DFT-PBEsol gives a neutral missing K atom in cubic K₂Sn₂O₃ (28-atom simulation cell) a calculated widest DOS gap near the Fermi level EF of 1.173 eV and a calculated electronic gap between occupied and empty levels of 0.000 eV.